Ge(100)-(2×1):H with one H per dimer atom, etch step (*Ge)2(*GeH)Ge• + HF(g) → (*Ge)2(*GeH)GeF + H(g) (the dangling bond taking F from HF), supercell cross-section 1.28 nm² / r2SCAN+rVV10 / length of the newly formed Ge–F bond in the product: 1.77 angstrom